Computed values

Within hybrid DFT (HSE06), an O vacancy with 2 N in place of 2 O beside it near the interface of amorphous Al$_{2}$O$_{3}$ on amorphous InGaZnO$_{4}$ (0.2 Å into the amorphous InGaZnO4 from interface 1) (remark: one site in one model; a metastable level; this method missed its lab check) is found to have a trap energy E$_{T}$ − E$_{V}$ for the +1/0 transition, with respect to the a-InGaZnO$_{4}$ valence band of 1.83 eV.